First-principles data

bare Ta(110), surface Ta atom (bonded to 10 Ta, and to Ti of the adsorbate; level with the adsorbate-free surface's top heavy atom) beside the adsorbed product of the step Ti(NMe2)4 → Ti(NMe2)3* + NMe2*, coverage 0.81 per nm² | RPBE ΔSCF on r²SCAN+rVV10 geometries (remark: its lab check passed, but had no case like this; the product may have lower forms) | core-level Ta 4f7/2 binding energy (from the Fermi level, calibrated to one measured line): 21.74 eV | core-level Ta 4f7/2 binding-energy shift (relative to the substrate's own line): 0.18 eV